Computed values

Formula	Space group	Method	Formation energy [eV atom⁻¹]
Hf3NiIr2GaAl2	Amm2	r²SCAN	-0.89
Ti₂Ni₂Cu₂GaAl	P4̄m2, tetragonal	r²SCAN	-0.47
BaMnCl₅	Cc, monoclinic	r²SCAN+U+rVV10	-1.97
NaBiSnCl₆	P3̄1c, trigonal	r²SCAN+rVV10	-1.41
RbK(BH₄)₂	R3̄m, rhombohedral	r²SCAN	-0.45
PbNpBr₆	R3̄, rhombohedral	r²SCAN+rVV10	-1.40
Ba₂GaBiSb	Pmmn, orthorhombic	r²SCAN+rVV10	-0.93
RuOBrCl	Imm2, orthorhombic	r²SCAN+rVV10	-0.84
TlSe₂Cl₆	C2/c, monoclinic	r²SCAN+rVV10	-0.54
Y6As2TeS3	C2/m	r²SCAN	-2.00
Cu₅Au	P6̄2m, hexagonal	r²SCAN	0.00
Zn₂Ga₃Al₇	P2/m, monoclinic	r²SCAN	0.11